double perovskite BiCs₂F₆Na by HSE06 -> calculated bandgap energy 6.5 eV
YZr<sub>2</sub>Co<sub>2</sub>NiSb<sub>3</sub> (P3m1) by HSE06 -> calculated bandgap energy 0.8 eV